Relaxed structures from a DFT study of In on Ga's site in Ga3AlP4 (P-43m)

They can include metastable forms and reference structures, such as a clean host or a free molecule. Learned potentials proposed many of the starting structures, and made any amorphous part.

A periodic cell (Al6Ga17InP24), relaxed in r2SCAN:
48
Lattice="-5.4595 -5.4595 5.4595 -5.4595 5.4595 5.4595 -5.4595 0 -10.9189" pbc="T T T"
P -6.824 -1.365 -9.552
P -6.907 1.273 -6.737
Ga -8.158 -2.731 -5.476
Al -5.455 -0.03 -5.431
Ga -8.216 2.727 -5.442
P -9.465 -4.187 -4.181
P -6.821 -1.383 -4.07
P -9.564 1.361 -4.08
P -4.084 1.359 -4.096
In -10.916 -2.735 -2.732
Ga -5.455 -2.729 -2.703
Ga -8.157 0.028 -2.727
Ga -2.728 -0.007 -2.729
Ga -10.916 2.732 -2.73
P -4.093 -1.358 -1.355
P -12.269 1.361 -1.379
P -6.803 1.387 -1.362
P -9.551 4.094 -1.366
P -9.466 -1.281 -1.28
Ga -8.159 -2.73 0.028
Al -10.913 0.027 0.025
Al -5.458 0.003 0.002
Ga -8.188 2.733 0
P -12.267 -1.384 1.353
P -6.811 -1.355 1.385
P -9.553 1.388 1.382
P -4.09 1.36 1.36
P -6.822 4.101 1.356
Ga -10.904 -2.73 2.717
Ga -5.47 -2.73 2.743
Ga -13.616 -0.031 2.73
Ga -8.187 0.013 2.73
Ga -2.757 -0.03 2.731
Ga -5.459 2.731 2.703
P -6.83 -4.101 4.096
P -9.563 -1.355 4.075
P -4.107 -1.384 4.108
P -12.283 1.36 4.1
P -6.822 1.389 4.077
P -4.094 4.077 4.071
Ga -8.216 -2.731 5.43
Al -5.461 0.028 5.434
Al -5.46 5.431 5.432
Al -10.916 0.003 5.458
Ga -8.187 2.733 5.461
P -6.909 -1.281 6.737
P -9.572 1.386 6.823
Ga -8.216 0.027 8.187

A periodic cell (Al6Ga17InP24, charge +2), relaxed in r2SCAN with forces of up to 0.18 eV/Å left:
48
Lattice="-5.4595 -5.4595 5.4595 -5.4595 5.4595 5.4595 -5.4595 0 -10.9189" pbc="T T T"
P -9.579 4.073 -6.787
P -7.036 1.214 -6.639
Al -10.79 -0.029 -5.561
Ga -8.226 -2.588 -5.513
Al -5.524 -0.04 -5.373
Ga -8.292 2.717 -5.347
P -11.745 -1.91 -4.473
P -10.096 -3.558 -4.421
P -4.137 1.365 -4.11
P -6.855 -1.408 -4.016
P -9.621 1.334 -4.027
Ga -2.792 -0.076 -2.835
Ga -5.453 -2.729 -2.671
Ga -8.165 0.038 -2.716
Ga -10.97 2.74 -2.734
Ga -13.841 0.201 -2.48
In -10.974 -2.68 -2.197
P -4.091 -1.363 -1.354
P -6.812 1.387 -1.369
P -6.806 -4.072 -1.288
P -12.278 1.406 -1.288
P -9.632 4.073 -1.318
P -9.405 -1.191 -1.137
Al -0.122 0.039 -0.105
Al -5.44 0.022 -0.01
Ga -8.188 2.695 0.01
Ga -8.147 -2.725 0.113
Al -10.912 0.08 0.119
P -4.072 1.42 1.306
P -6.819 4.059 1.333
P -12.307 -1.36 1.378
P -6.767 -1.344 1.383
P -9.541 1.405 1.445
Ga -2.723 0.036 2.59
Ga -5.441 -2.74 2.703
Ga -8.143 0.01 2.734
Ga -5.461 2.713 2.703
Ga -10.892 -2.723 2.762
Ga -13.467 -0.206 3.023
P -6.881 -4.175 3.888
P -4.023 -1.318 3.919
P -9.503 -1.352 4.079
P -6.779 1.346 4.106
Ga -8.158 -2.835 5.301
Ga -8.142 2.74 5.422
Al -10.881 -0.051 5.476
P -9.501 1.354 6.781
P -6.8 4.107 6.785

A periodic cell (Al12Ga35InP48), relaxed in r2SCAN:
96
Lattice="5.4595 10.9189 5.4595 5.4595 5.4595 -10.9189 -5.4595 10.9189 -5.4595" pbc="T T T"
Ga -0.001 13.65 -13.649
P 1.367 15.018 -12.287
Ga 2.729 13.648 -10.919
Al -0.003 16.35 -10.895
Ga 2.754 19.105 -10.896
P 4.014 9.633 -9.634
P 1.348 12.296 -9.566
P 4.093 15.014 -9.555
P 1.361 17.743 -9.559
P 6.82 17.743 -9.555
P -1.374 15.002 -9.539
P 4.105 20.477 -9.543
Ga 0.002 8.187 -8.188
In 5.46 8.189 -8.188
Ga -2.724 10.921 -8.193
Ga 2.706 10.944 -8.193
Ga 0 13.646 -8.194
Ga 5.458 13.644 -8.19
Ga 2.728 16.379 -8.19
Ga 5.459 19.107 -8.189
Ga 2.729 21.838 -8.186
P 1.37 9.554 -6.826
P -1.341 12.276 -6.838
P 4.097 12.28 -6.823
P 1.364 15.01 -6.831
P 6.822 15.015 -6.829
P 4.097 17.741 -6.826
P 1.363 20.471 -6.826
P 6.812 20.474 -6.837
P 4.095 23.204 -6.824
P 4.016 6.744 -6.741
P 6.907 9.635 -6.744
Al 0.006 10.912 -5.461
Ga -2.7 13.643 -5.485
Ga 2.729 13.646 -5.461
Ga 8.19 13.651 -5.461
Al 0.002 16.37 -5.464
Al 5.457 16.373 -5.459
Ga 2.731 19.105 -5.462
Ga 8.167 19.106 -5.481
Al 5.455 21.833 -5.462
Ga 2.704 8.183 -5.432
Al 5.464 10.94 -5.433
P -4.016 12.204 -4.18
P 1.346 6.818 -4.078
P -1.35 9.542 -4.101
P 4.092 9.555 -4.096
P 1.363 12.283 -4.098
P 6.824 12.302 -4.08
P -1.366 15.016 -4.096
P 4.091 15.012 -4.094
P 9.551 15.018 -4.094
P 1.363 17.738 -4.106
P 6.82 17.741 -4.099
P 4.095 20.47 -4.096
Ga 0 2.729 -2.728
Ga 2.727 5.459 -2.726
Ga -0.003 8.186 -2.728
Ga 5.457 8.187 -2.732
Ga -2.703 10.898 -2.733
Ga 2.727 10.916 -2.728
Ga -0.002 13.645 -2.732
Ga 5.449 13.647 -2.719
Ga -2.703 16.406 -2.726
Ga 2.728 16.379 -2.731
Ga 8.162 16.357 -2.726
Ga 0.011 19.107 -2.74
P 1.366 4.092 -1.362
P -1.37 6.836 -1.375
P 4.097 6.822 -1.364
P 1.362 9.551 -1.367
P -1.361 12.28 -1.362
P 4.09 12.277 -1.362
P 1.363 15.012 -1.37
P 6.805 15.003 -1.358
P 4.097 17.74 -1.366
P -1.342 17.759 -1.361
P 1.374 20.462 -1.385
Al -0.002 5.478 -0.023
Ga 2.729 8.186 -0.001
Al 0.003 10.914 0.001
Al 5.459 10.914 0
Ga 2.727 13.645 0
Ga 8.186 13.645 0.002
Al 0.006 16.375 0.001
Al 5.454 16.375 0.006
Ga 2.732 19.104 -0.002
Al 0.004 21.809 -0.025
P 1.363 6.822 1.362
P 4.094 9.553 1.363
P 6.819 12.282 1.364
P 4.09 15.011 1.366
P 1.363 17.746 1.363
Ga 2.731 10.919 2.729
Ga 2.728 16.378 2.729
P 4.097 12.282 4.097

A periodic cell (Al6Ga17InP24), relaxed in HSE06:
48
Lattice="-5.4595 -5.4595 5.4595 -5.4595 5.4595 5.4595 -5.4595 0 -10.9189" pbc="T T T"
P -6.896 1.284 -6.751
Ga -8.164 -2.734 -5.473
Al -5.46 -0.024 -5.436
Ga -8.211 2.725 -5.446
P -9.478 -4.175 -4.167
P -6.82 -1.38 -4.074
P -9.564 1.361 -4.084
P -4.089 1.357 -4.097
P -12.279 4.096 -4.093
In -10.916 -2.732 -2.73
Ga -5.456 -2.729 -2.707
Ga -8.162 0.024 -2.726
Ga -2.727 -0.005 -2.73
Ga -10.916 2.728 -2.73
P -4.093 -1.359 -1.356
P -12.269 1.362 -1.375
P -6.801 1.382 -1.364
P -9.555 4.097 -1.366
P -9.476 -1.291 -1.288
Ga -8.164 -2.729 0.026
Al -10.911 0.024 0.021
Al -5.456 0.004 0.003
Ga -8.188 2.733 -0.005
P -12.266 -1.381 1.352
P -6.81 -1.356 1.381
P -9.552 1.385 1.38
P -4.09 1.361 1.36
P -6.823 4.1 1.356
Ga -10.905 -2.729 2.718
Ga -5.469 -2.729 2.741
Ga -13.62 -0.028 2.728
Ga -8.187 0.008 2.73
Ga -2.754 -0.029 2.732
Ga -5.459 2.731 2.707
P -6.825 -4.102 4.098
P -9.565 -1.356 4.081
P -4.109 -1.38 4.109
P -12.284 1.362 4.1
P -6.821 1.386 4.079
P -4.094 4.08 4.075
Ga -8.21 -2.729 5.433
Al -5.465 0.025 5.439
Al -5.456 5.435 5.437
Al -10.919 0.004 5.459
Ga -8.186 2.733 5.463
P -6.897 -1.292 6.748
P -9.571 1.382 6.824
Ga -8.211 0.024 8.185

A periodic cell (Al6Ga17InP24, charge +2), relaxed in HSE06 with forces of up to 0.12 eV/Å left:
48
Lattice="-5.4595 -5.4595 5.4595 -5.4595 5.4595 5.4595 -5.4595 0 -10.9189" pbc="T T T"
P -9.575 4.067 -6.784
P -7.041 1.209 -6.629
Al -10.797 -0.029 -5.569
Ga -8.225 -2.585 -5.522
Al -5.524 -0.039 -5.368
Ga -8.292 2.713 -5.334
P -11.745 -1.909 -4.483
P -10.106 -3.547 -4.44
P -4.138 1.364 -4.111
P -6.858 -1.41 -4.022
P -9.625 1.318 -4.032
Ga -2.8 -0.078 -2.834
Ga -5.456 -2.73 -2.675
Ga -8.156 0.042 -2.715
Ga -10.962 2.736 -2.742
Ga -13.855 0.218 -2.467
In -10.963 -2.687 -2.208
P -6.797 1.383 -1.367
P -6.808 -4.069 -1.282
P -4.089 -1.373 -1.349
P -12.268 1.405 -1.286
P -9.639 4.075 -1.316
P -9.4 -1.174 -1.132
Al -0.118 0.039 -0.111
Al -5.436 0.015 -0.01
Ga -8.188 2.689 -0.001
Ga -8.152 -2.719 0.117
Al -10.908 0.085 0.129
P -4.079 1.42 1.304
P -6.831 4.057 1.329
P -12.301 -1.359 1.376
P -6.765 -1.342 1.384
P -9.532 1.409 1.445
Ga -2.723 0.04 2.589
Ga -5.445 -2.741 2.702
Ga -8.147 0.004 2.736
Ga -5.464 2.72 2.698
Ga -10.886 -2.72 2.76
Ga -13.449 -0.224 3.036
P -6.885 -4.179 3.889
P -4.028 -1.314 3.915
P -9.508 -1.348 4.09
P -6.782 1.348 4.101
Ga -8.162 -2.838 5.302
Ga -8.134 2.74 5.431
Al -10.889 -0.051 5.482
P -9.507 1.353 6.777
P -6.79 4.116 6.786

A periodic cell (Al6Ga17InP24), relaxed in DD-RSH-CAM with forces of up to 0.10 eV/Å left:
48
Lattice="-5.4595 -5.4595 5.4595 -5.4595 5.4595 5.4595 -5.4595 0 -10.9189" pbc="T T T"
P -6.891 1.282 -6.749
Ga -8.164 -2.733 -5.473
Al -5.46 -0.025 -5.435
Ga -8.21 2.726 -5.447
P -9.483 -4.177 -4.17
P -6.818 -1.378 -4.075
P -9.566 1.359 -4.088
P -4.092 1.354 -4.1
P -12.276 4.099 -4.095
In -10.916 -2.732 -2.73
Ga -5.455 -2.729 -2.706
Ga -8.163 0.023 -2.727
Ga -2.727 -0.005 -2.73
Ga -10.916 2.728 -2.73
P -4.095 -1.356 -1.352
P -12.266 1.359 -1.372
P -6.799 1.379 -1.362
P -9.558 4.1 -1.363
P -9.481 -1.289 -1.286
Ga -8.165 -2.73 0.025
Al -10.911 0.025 0.022
Al -5.456 0.004 0.002
Ga -8.188 2.732 -0.005
P -12.263 -1.378 1.349
P -6.808 -1.354 1.377
P -9.555 1.383 1.378
P -4.092 1.358 1.358
P -6.82 4.103 1.352
Ga -10.904 -2.729 2.718
Ga -5.469 -2.729 2.741
Ga -13.621 -0.028 2.728
Ga -8.187 0.008 2.73
Ga -2.753 -0.028 2.732
Ga -5.459 2.731 2.705
P -6.822 -4.105 4.101
P -9.567 -1.353 4.084
P -4.112 -1.377 4.111
P -12.282 1.358 4.103
P -6.818 1.383 4.081
P -4.097 4.082 4.077
Ga -8.209 -2.729 5.434
Al -5.464 0.025 5.439
Al -5.456 5.434 5.437
Al -10.919 0.004 5.459
Ga -8.186 2.733 5.463
P -6.892 -1.289 6.747
P -9.574 1.379 6.822
Ga -8.211 0.023 8.186

A periodic cell (Al6Ga17InP24, charge +2), relaxed in DD-RSH-CAM:
48
Lattice="-5.4595 -5.4595 5.4595 -5.4595 5.4595 5.4595 -5.4595 0 -10.9189" pbc="T T T"
P -9.577 4.068 -6.779
P -7.045 1.202 -6.623
Al -10.795 -0.034 -5.569
Ga -8.223 -2.594 -5.521
Al -5.526 -0.04 -5.366
Ga -8.294 2.713 -5.331
P -11.741 -1.907 -4.475
P -10.109 -3.549 -4.43
P -4.145 1.363 -4.113
P -6.855 -1.413 -4.024
P -9.632 1.311 -4.033
Ga -2.803 -0.079 -2.836
Ga -5.454 -2.731 -2.673
Ga -8.154 0.042 -2.718
Ga -10.965 2.736 -2.743
Ga -13.838 0.196 -2.481
In -10.965 -2.685 -2.193
P -6.794 1.383 -1.367
P -6.806 -4.07 -1.278
P -4.091 -1.369 -1.344
P -12.265 1.394 -1.287
P -9.647 4.084 -1.32
P -9.399 -1.165 -1.126
Al -5.437 0.018 -0.01
Ga -8.191 2.693 -0.009
Ga -8.153 -2.718 0.119
Al -10.908 0.087 0.132
P -4.085 1.422 1.301
P -6.83 4.057 1.325
P -12.305 -1.349 1.372
P -6.759 -1.34 1.383
P -9.531 1.41 1.442
Ga -2.722 0.042 2.584
Ga -5.438 -2.749 2.699
Ga -8.145 0.004 2.735
Ga -5.466 2.72 2.701
Ga -10.889 -2.713 2.757
Ga -13.465 -0.205 3.024
P -6.884 -4.18 3.89
P -4.025 -1.316 3.916
P -9.512 -1.342 4.093
P -6.779 1.342 4.108
Al -5.573 -5.416 5.348
Ga -8.162 -2.832 5.304
Ga -8.132 2.741 5.432
Al -10.892 -0.051 5.482
P -9.501 1.342 6.771
P -6.783 4.122 6.78
